Computed values

vdW-DF3-opt2 predicts that a thin film exposing the (100) face of PdCuGa (slab thickness of about 8 Å) has a work function of 4.76 eV.
HSE06 predicts that Ag8In2Sn (001) in C2/m, monoclinic (12.7 Å slab) has a work function of 4.17 eV.
r2SCAN gives RuIr3 (11-20) in R-3m, rhombohedral (8.1 Å slab) a work function of 4.69 eV.
HISS gives the (100) surface of Co4Zn in I4/m (8.3 Å film) (remark: doubtful: the cells may be in different spin or electronic states, so their differences needn't come from the stated change) a work function of 4.02 eV.
PBEsol predicts that the (110) surface of BaCa4Zn in P4/mmm (10.8 Å film) has a work function of 2.71 eV.
r2SCAN+rVV10 gives ScNi2Ge2 (100) in I4/mmm, tetragonal (5.8 Å slab) a work function of 4.44 eV.
PBEsol gives a thin film exposing the (110) face of Co4Ni (t_film ≈ 8 Å, surface ∥ parent {210}_cubic, outermost Co → Fe) a work function of 4.14 eV.
PBEsol predicts that fluorite-type AuGa2 (111) (14.0 Å slab) (remark: doubtful) has a work function of 4.29 eV.
MS1 predicts that a thin film exposing the (11-20) face of RuB (ruthenium monoboride) (slab thickness of about 7 Å) has a work function of 4.16 eV.
HSE12s predicts that Sn5Se5S (100) in C2/m, monoclinic (6.1 Å slab) (remark: doubtful) has a work function of 4.86 eV.
HSE06 gives RhCo3Ni2 (11-20) in P3m1, trigonal (3.8 Å slab) a work function of 4.47 eV.
r2SCAN gives the (101) surface of CaGe3 in I4/mmm (12.6 Å film) a work function of 4.19 eV.
TM gives the (11-20) surface of SrCaPtAl in R3m (12.9 Å film) a work function of 3.11 eV.
r2SCAN gives the (100) surface of Pt7Ni4 in P-1 (9.1 Å film) (remark: doubtful) a work function of 5.15 eV.
PBEsol predicts that the (010) surface of PdCu4 in C2/m (7.3 Å film) has a work function of 4.73 eV.
r2SCAN gives the (110) surface of FePdNi4 in C2/m (12.8 Å film) a work function of 4.49 eV.
BEEF-vdW predicts that Fe3Co2 (001) in I4/mmm, tetragonal (21.1 Å slab) has a work function of 4.18 eV.
r2SCAN predicts that Hf2Ti3Ge4 (010) in P21/c, monoclinic (6.8 Å slab) has a work function of 3.39 eV.
SOGGA predicts that a (100) film of In2Te (about 9 Å thick, with Ag for the outermost In) has a work function of 4.67 eV.
PBEsol gives the (100) surface of Co2N (dicobalt nitride) in Pnnm, orthorhombic (4.2 Å slab) a work function of 4.71 eV.
PBEsol predicts that a thin film exposing the (010) face of MoPt5 (thickness of about 12 Å, with substitution of the outermost Pt by Au) has a work function of 5.34 eV.
HSE06 gives FeCoPt2 (010) in Cm, monoclinic (8.0 Å slab) a work function of 4.58 eV.
SOGGA gives In2AlSb3 (100) in Pmmn, orthorhombic (7.5 Å slab) a work function of 4.00 eV.
r2SCAN+rVV10 gives Zr4NiGa (100) in I422, tetragonal (10.0 Å slab) a work function of 3.14 eV.
r2SCAN gives a thin film exposing the (11-20) face of V2IrC (thickness ≈ 7 Å, indices referred to the ordered cell) a work function of 4.17 eV.
PBEsol+U+SOC gives a thin film exposing the (10-10) face of SmCd2 (thickness of about 9 Å, with substitution of the outermost Cd by Li) a work function of 3.33 eV.
PBEsol+SOC predicts that a thin film exposing the (001) face of MgY2Se3 (thickness ≈ 9 Å, indices referred to the ordered cell) has a work function of 2.41 eV.
PBEsol predicts that TiAg2Al (110) in P4/mmm, tetragonal (8.4 Å slab) has a work function of 4.26 eV.
HSE06 gives YHfNi (100) in P4/nmm, tetragonal (13.3 Å slab) a work function of 3.17 eV.
r2SCAN gives Ba3Pd3Cu (001) in C2/m, monoclinic (14.9 Å slab) a work function of 2.45 eV.
LDA predicts that the (110) surface of FeSi (iron monosilicide) in Pm-3m, cubic (5.8 Å slab) has a work function of 5.22 eV.
HSE06 gives Au2GeSb (100) in Pmmn, orthorhombic (12.5 Å slab) a work function of 4.54 eV.